Within LDA on r2SCAN+rVV10 geometries, a slab model of the orthorhombic Pca21 HfO2 (001) surface (free-standing, 3 cation layers) (bare slab, polar direction along c) (remark: not checked against measurements; includes the effect of the field from its faces' net charge; it may have no barrier to the lower form; only metastable) is found to have a slab energy in excess of the bulk crystal divided by the total area of both surfaces of 2.551 J m⁻² and an excess energy over the monoclinic bulk crystal (space group P21/c) of 1439.0 meV per cation.